First-principles data

[r2SCAN+rVV10] zero-bias MIM junction of FE Hf0.5Zr0.5O2(111) (Pca2_1) with Ti(0001) on both sides, 6 cation planes thick, ordered alloy, hcp Ti strained to fit the film, abrupt single-domain model, polarization counted from cubic fluorite, planes counted from the interface that the polarization points away from (remark: not checked against measurements; the electrode is strained by up to 7.9%; an electrode reconstructed): layer-projected DOS at the Fermi energy, cation layer 1 = 0.12 per eV per cation, layer-projected DOS at the Fermi energy, cation layer 2 = 0.0071 per eV per cation, layer-projected DOS at the Fermi energy, cation layer 3 = 0.00039 per eV per cation, layer-projected DOS at the Fermi energy, cation layer 4 = 0.00043 per eV per cation, layer-projected DOS at the Fermi energy, cation layer 5 = 0.0091 per eV per cation, layer-projected DOS at the Fermi energy, cation layer 6 = 0.16 per eV per cation
[binary-encounter-Bethe (BEB) theory on Hartree-Fock orbitals with an ωB97M-V threshold] gaseous Ni(CO)2(NMe3), name: dicarbonyl(trimethylamine)nickel (remark: not checked against measurements; its ionization threshold is unsure; Hartree-Fock's electronic state may differ from DFT's): total electron ionization cross section at 50 eV = 15.8 Å², total electron ionization cross section at 70 eV = 17.7 Å², total electron ionization cross section at 100 eV = 18.2 Å², total electron ionization cross section at 200 eV = 15.8 Å², total electron ionization cross section at 500 eV = 10.1 Å², total electron ionization cross section at 1000 eV = 6.38 Å²
[PBEsol ΔSCF on r2SCAN geometries] TiN(001)/a-Al2O3/TiN(001) MIM structure with 5.2 added oxygen atoms per nm², Ti atom (bonded to 5 N at 2.05 to 2.16 Å; 2.2 Å from the defect's centre; 4.3 Å into the electrode from the electrode's outer plane) at an N vacancy (4.3 Å into the electrode from the electrode's outer plane) in a stack (remark: atoms' shifts narrowly missed their lab check; one small model of the interface; the stack has a lower, rebuilt form): Ti 2p BE shift vs. the same atom without the defect = -0.31 eV, initial-state contribution to the Ti 2p core-level shift relative to the same atom without the defect = -0.33 eV, final-state (screening) contribution to the Ti 2p binding energy shift relative to the same atom in the defect-free structure = 0.02 eV
[ωB97X-D3(BJ)] gaseous Cd(OH), name: hydroxocadmium: Hirshfeld charge on Cd = 0.35 e, Hirshfeld charge on the OH ligand = -0.35 e, Hirshfeld spin population ρ_spin(Cd) = 0.81, unpaired spin population on the hydroxyl ligand from Hirshfeld analysis = 0.19
[ωB97X-D3(BJ)] transition state of the gas-phase abstraction Cu(iPr-amd) + CH3 → Cu(CH3CH(CH3)NC(CH2)NCH(CH3)CH3) + CH4, doublet path; iPr-amd: N,N'-diisopropylacetamidinate: imaginary frequency ν‡ (absolute value) = 1752 cm⁻¹, net Hirshfeld charge on the first reactant moiety = -0.01 e, total spin population on the atoms of the first reactant = 0.47
[rev-vdW-DF2//r2SCAN+rVV10] H2S on am-Ta2O5 with a surface OH concentration of 4.7×10¹⁴ cm⁻², molecular adsorption, coverage 0.79 nm⁻² (remark: not checked against measurements; one small patch, and a learned potential made the glass; the surface is metastable, as it has a lower form): binding energy to the surface (negative if bound) = -0.54 eV
[transition-state theory on optB88-vdW//r2SCAN+rVV10] amorphous Si2N2O with 1.7 NH2, 3.4 OH and 3.4 NH per nm², reaction O-H* + Ru(EtCp)2 → O-Ru(EtCp)* + EtCpH (Ru(EtCp)2 = bis(ethylcyclopentadienyl)ruthenium), 1.18 nm² cell, gas at 10 Pa (remark: r2SCAN+rVV10 missed its lab check on sticking probabilities; its edge-sharing tetrahedra may be unusually reactive; one patch of a glass that a learned potential made; the slab has a lower form): log10 of the rate constant from the adsorbed state in s⁻¹ at 250 °C = -6.2
[B2GP-PLYP-D3(BJ)//ωB97X-D3(BJ)] gas-phase dissociative ionization e⁻ + HfCl(OMe) → HfCl + OCH3⁺ (rearranged) + 2 e⁻ (remark: not checked against measurements; the spin-orbit correction may lower a closed shell slightly too much; spin-contaminated): thermochemical threshold at 0 K = 12.68 eV
[harmonic transition-state theory on RPBE//rev-vdW-DF2] reaction SiCl* → Cl* + Si* on Si-terminated MnP-type RhSi(011) (axes b < a < c): log10 k_fwd (s⁻¹) at 200 °C = 7.1, log10 k_fwd (s⁻¹) at 300 °C = 8.0, log10 k_fwd (s⁻¹) at 400 °C = 8.6, log10 of the reverse rate constant in s⁻¹ at 300 °C, per site at unit coverages = 5.7
[HSE06 on r2SCAN geometries] Si (Fd-3m) with B on 0.781% of the Si sites (3.9×10²⁰ cm⁻³), periodic array of neutral dopants, at the undoped r2SCAN lattice, no spin-orbit coupling (remark: this method missed its lab check): theoretical shift in band-gap energy when the undoped host is given as many holes, balanced by a uniform negative background charge = -0.006 eV, conductivity effective mass of the undoped host with an equal hole concentration in jellium = 0.348 m₀, unscreened ħω_p (undoped host, same hole concentration in jellium) = 1.24 eV
[PBE0-D3(BJ)//ωB97X-D3(BJ)] gas-phase DEA reaction CF3Br + e⁻ → CF3⁻ + Br (remark: not checked against measurements): thermochemical threshold at 0 K = 1.42 eV
[scalar-relativistic ωB97M-V] an isolated pair of neutral H and Ar atoms, lowest electronic state found, head-on collision, by centre-of-mass energy (remark: not checked against measurements): internuclear separation at closest approach for E = 1 eV = 1.699 Å, internuclear separation at closest approach for E = 3 eV = 1.278 Å, internuclear separation at closest approach for E = 10 eV = 0.894 Å, internuclear separation at closest approach for E = 30 eV = 0.654 Å, internuclear separation at closest approach for E = 100 eV = 0.4357 Å, internuclear separation at closest approach for E = 300 eV = 0.2563 Å
[rev-vdW-DF2] the reaction Al(CH3)2Cl* → Al(CH3)Cl* + CH3* on Mo(321) (remark: this method puts whole depositions too far uphill): energy change of the surface reaction, each species adsorbed on its own = -0.55 eV
[RPBE//r2SCAN+rVV10] Rh(111) clean surface, reaction AlHMe2 → AlMe2* + H* (dissociative adsorption), surface cell area 0.99 nm² (remark: r2SCAN+rVV10 missed its lab check on barriers; a higher saddle may lie on the way; its electronic state is in doubt; other bonds change too; r2SCAN+rVV10's magnetism here may be an artefact; the saddle covers only a later part of the step): reverse activation barrier E_a(rev) = 0.09 eV
[RPBE on rescaled rev-vdW-DF2 geometries] F in place of one Nb atom 4.6 Å below the Nb(110) surface, F relaxes off the site (remark: the same calculation in rev-vdW-DF2 missed its lab check on pure metals): F_Nb defect formation energy with chemical potentials fixed by gas-phase HF minus ½ H2 for F and the elemental solid for Nb = 2.17 eV
[DFT (LDA)] wz-AlN:Mg,Ti with 16.7% Mg and 16.7% Ti as percentages of all cation sites, film orientation (0001), +1% biaxial strain, Al32Mg8Ti8N48 simulation cell, one quasi-random structure (remark: the same calculation in r2SCAN+rVV10 missed its lab check): electromechanical coupling coefficient k_t² = 20.8 %